Computed values

RPBE run on O at the Σ13 (431)[-111] symmetric tilt grain boundary in fcc Cu, one solute atom per 0.98 nm² (remark: the same calculation in r2SCAN missed its lab check) finished: ΔE_seg for the lowest-energy segregation site, bulk Cu interstitial reference (negative = attractive) = -1.05 eV
r2SCAN-D4//ωB97X-D3(BJ) run on the gas-phase dissociation AlH3(C2H4) → AlH2(C2H4) + H (remark: not checked against measurements) finished: bond strength (BDE, 0 K) = 2.61 eV
HSE run on monoclinic hafnium dioxide [#14], H_i–H_i, charge +1, spin 1/2, about C1 symmetry, nucleus: Hf with 7 O at 2.06 to 2.25 Å, 3.2 Å from the atom with the most spin (remark: this charge is never the stable one) finished: local spin population from Voronoi analysis = 0.154 electrons, N_s↑ − N_s↓ in the atom's PAW sphere = 0.001 electrons, p-orbital spin population in the atom's PAW sphere = 0.002 electrons, integrated d spin density inside the atomic PAW sphere = 0.129 electrons
rev-vdW-DF2//r2SCAN+rVV10 run on Si(100)-(2×1), with one H on each dimer atom, carrying the product of MoO2Br2 → MoOBr2(H)* + O* (with what it took from the surface in brackets), reaction MoHOBr2* + H2 → MoH2Br2(OH)*, in-plane cell area 1.18 nm² (remark: not checked against measurements) finished: ΔE, separated reactants → adsorbed products = 0.60 eV
PBE0-D3(BJ)//ωB97X-D3(BJ) run on gas-phase dissociative ionization e⁻ + NHiPr → iPr + NH⁺ + 2 e⁻, parent molecule: isopropylaminyl radical (remark: not checked against measurements; a ground state's spin is unsure) finished: thermodynamic energy threshold E_thr at 0 K = 16.96 eV
r2SCAN ΔSCF on r2SCAN+rVV10 geometries run on gaseous tris(N,N'-diisopropylformamidinato)indium (In(iPr-fmd)3), In atom (bonded to 6 N), in the isolated-molecule limit (remark: its lab check passed, but lacked some of these elements; its calibration, in a metal, may not carry over) finished: In 3d5/2 core ionization energy (vacuum-level reference, calibrated using one measured peak) = 449.21 eV
r2SCAN on r2SCAN+rVV10 geometries run on pristine (010) facet of Pnma NiSi (smallest lattice constant b), Si atom (bonded to 3 C and N) of intact adsorbed SiMe3(NMe2), adsorbed at an areal density of 0.89/nm² (remark: the thin slab distorts; the surface is metastable, as it has a lower form) finished: ground-state Bader charge of Si = 2.83 e
r2SCAN+rVV10 run on α-cristobalite SiO2(101) with 4.9 single silanols per nm², reaction O-SiH3* + H2O → O-SiH2(OH)* + H2 (co-reactant's ligand exchange; following O-H* + SiH3(NiPr2) → O-SiH3* + HNiPr2; the grafted Si is bonded to one O of the surface), 1.63 nm² cell finished: Bader net atomic charge on the reacting Si atom, transition state = 3.05 e
RPBE//r2SCAN+rVV10 run on monolayer WS2, etch step ClF3(g) → ClF2 (near the surface, with no covalent bond to it) + F (on 1 S), where the ClF2 is held as an anion (ClF3 breaking its Cl-F bond), A_cell = 1.39 nm² (remark: not checked against measurements) finished: E_ads = E(surface + reactant) − E(surface) − E(reactant) = 0.07 eV, product energy relative to the separated reactants = 0.34 eV
HSE run on Cl_S substitutional impurity in unsupported 2D penta-PdS2 (remark: a hybrid suits the metal reservoir poorly; a lower bound, as the guest's own compounds aren't counted; not checked against measurements) finished: neutral defect formation energy (S-rich, Cl from Cl2 gas) = 0.74 eV, neutral defect formation energy (Pd-rich, Cl from Cl2 gas) = 0.10 eV
PBE0-D3(BJ)//ωB97X-D3(BJ) run on gas-phase dissociative electron attachment e⁻ + In(NMe3) → In⁻ + NMe3 (remark: not checked against measurements; an atom's spin-orbit lowering may be too small) finished: thermodynamic energy threshold E_thr at 0 K = 0.04 eV
HSE06 ΔSCF on r2SCAN+rVV10 geometries run on adsorbate-free β-Si3N4(0001), C atom (bonded to 2 H, C and S) of intact adsorbed EtSH, adsorbed at an areal density of 0.67/nm² (remark: its lab check passed, but had no case like this; the surface is metastable, as it has a lower form; at best metastable, as a reacted form is lower) finished: C 1s XPS binding energy referred to the vacuum level of the surface before adsorption and calibrated to a single measured peak = 291.51 eV
LAK + Boltzmann transport with a constant mean free path run on C9La7Os4 [#12], r2SCAN-optimized geometry with lattice parameters b < c < a (remark: the same calculation in r2SCAN missed its lab check) finished: apparent carrier concentration from the magnitude of the mean Hall coefficient at 295 K = 0.676 ×10²² cm⁻³, μ_H(295 K) per nm of mean free path = 1.43 cm² V⁻¹ s⁻¹
r2SCAN-D4/SMD//B3LYP-D4 with no outer waters run on aqueous conversion of [Ru(C5H8NO4)(OH)(H2O)3]⁺ (octahedral, doublet, ligand bound by 1 amine N and 1 carboxyl O, protonated at carboxyl O) to [Ru(C5H7NO4)(H2O)3]⁺ (octahedral, doublet, ligand bound by 1 amine N and 2 carboxyl O), balanced by liquid water; ligand, in any protonation state: L-glutamate (remark: not checked against measurements) finished: standard-state Gibbs free energy change (25 °C) = -3.8 kJ/mol
ωB97M-V//ωB97X-D3(BJ) run on gas-phase dissociation Cu(acac)(OH2)⁺ → Cu(acac)⁺ + H2O, acac: acetylacetonato (remark: not checked against measurements; the double hybrid and the other functionals disagree; a structure keeps a stray imaginary mode) finished: energy change on dissociation at 0 K = 1.67 eV
r²SCAN run on a-GaZnO (Ga:Zn = 1:2), O atom (bonded to 1 Ga and 3 Zn; 3.26 Å from the defect) at an O vacancy holding two H (charge +2; as one H on metal and a hydroxyl; the missing O was bonded to 2 Ga and 1 Zn; nearest metals Ga at 1.8 Å, Ga at 1.9 Å, Zn at 2.3 Å, Zn at 2.7 Å and Zn at 3.6 Å) (remark: not checked against measurements; a learned potential made the glass; without the cell's charged background, about 0.2 eV higher per unit of positive charge; with the core hole its sign may differ) finished: initial-state chemical shift of the O 1s binding energy from its mean in the defect-free film = 0.65 eV, ΔE_B(O 1s, initial state) with respect to the same site in the defect-free cell = 0.24 eV